First-principles data

According to r²SCAN, Pd in Fm-3m has a lattice constant a of 3.914 Å, a density of 11.79 g/cm³, a mean distance to the nearest neighbour of 2.767 Å and a shortest distance from Pd to another atom of 2.767 Å. Experiment gives Pd (Fm-3m) a = 3.891 Å (fcc, powder, 298 K, X-ray diffraction) and a density of 12.02 g/cm³ (wrought metal).
At the r2SCAN+D3(BJ) level, ZrS2 in #12 shows a lattice constant a of 6.361 Å, a lattice constant b of 3.674 Å, a density of 3.738 g/cm³, a mean distance to the nearest neighbour of 2.563 Å and a mean distance from Zr to its 6 nearest neighbours of 2.563 Å. Experiment gives ZrS2 (hexagonal, P-3m1) a density of 3.82 g/cm³ (298 K).
According to PBEsol on HSE06 bands with spin–orbit coupling, BSe in #166 (under biaxial strain of -1% in the (0001) plane) has an electron mobility at 300 K (mean over directions) of 535.4 cm²/(V s), an electron mobility at 300 K (in the strained plane, on average) of 583.7 cm²/(V s), an electron mobility at 300 K (normal to the strained plane) of 438.8 cm²/(V s) and a hole mobility at 300 K (in the strained plane, on average) of 154.5 cm²/(V s).
According to LDA, Cu5Ge in R32 (+1.6% biaxial strain in the (0001) plane) has a volume of 12 Å³/atom.
At the LDA level, rock salt SrO (+1.5% [001] uniaxial strain) shows an energy relative to the unstrained cell of 2.050 meV/atom and a uniaxial stress, positive in tension of 2.604 GPa.
According to r²SCAN, CaInVF6 in #149 (-0.75% [0001] uniaxial strain) has a lowest optical phonon at the zone centre (negative if imaginary) of 48.61 cm⁻¹.
According to r²SCAN, Y6SbO12 in R-3 has a formation energy of -3.4 eV/atom.
According to HSE06, MnCo5Ni2 in #139 has a lowest optical phonon at the zone centre (negative if imaginary) of 127.8 cm⁻¹.
According to PBEsol, Be5Pd in #216 has a density of states within about 0.2 eV of the Fermi level of 0.141 states/eV per atom, a Drude plasma energy (mean over directions) of 2.966 eV and a resistivity times mean free path, ρλ (mean over directions) of 27.07 10⁻¹⁶ Ω m².
At the PBEsol level, LaPtGa3 in #107 shows a resistivity times mean free path, ρλ (in the basal plane) of 13.77 10⁻¹⁶ Ω m², a resistivity times mean free path, ρλ (along c) of 17.92 10⁻¹⁶ Ω m², a Poisson's ratio (Hill average) of 0.329, a longitudinal speed of sound in a polycrystal of 4.044 km/s, a transverse speed of sound in a polycrystal of 2.041 km/s and an elastic Debye temperature of 252.6 K.
At the GAM level, KNO2 in #5 shows a formation energy of -0.9 eV/atom. Experimentally, KNO2 (rhombic) has a formation enthalpy of -88.39 kcal/mol (298 K).
According to CHGNet 0.3.0 (machine-learned potential), YGe3 in #63 (+1% [010] uniaxial strain) has a volume of 21 Å³/atom.
According to GAM, Al3GaP2N2 in #139 has a density of states within about 0.4 eV of the Fermi level of 0.262 states/eV per atom.
At the vdW-DF3-opt1 level, CsIF2 in #194 shows a volume of 31 Å³/atom.
At the r²SCAN level, YGa2Ge2 in #164 (lattice fixed to that of YAl2Ge2) (remark: doubtful) shows a resistivity times mean free path, ρλ (along c) of 33.29 10⁻¹⁶ Ω m².
According to v2-sregTM, SrCa3Ni4C4 in I-42m has a theoretical band gap of 0.0 eV.
At the r²SCAN level, YGeNO2 in Imma shows a lowest optical phonon at the zone centre (negative if imaginary) of -84.10 cm⁻¹.
According to PET-OMat-S (machine-learned potential), Cu3AuAl4 in P4/mmm (remark: doubtful: it relaxed to a cell whose proportions differ from the given one's by over 8%) has a volume of 14 Å³/atom.
According to PBEsol, Ni2CoGa in F-43m has a volume of 11 Å³/atom.
At the r²SCAN level, YScV2O8 in #82 (remark: without LO-TO splitting) shows a highest zone-center phonon of 842 cm-1.
At the HSEsol level, ZnAl2SnO6 in #164 shows a theoretical smallest direct gap of 0.571 eV.
According to PBEsol+SOC, CoMoN2 in #186 has a density of states within about 0.2 eV of the Fermi level of 0.934 states/eV per atom, a largest spin moment on one atom of 2.045 μB and a largest orbital moment on one atom, in size of 0.143 μB.
According to GW (G0W0 from r2SCAN), GaScO3 in #161 has a theoretical band gap of 6.0 eV.
According to PBEsol, GaAlBP3 in #44 (remark: doubtful) has a static dielectric constant of 12.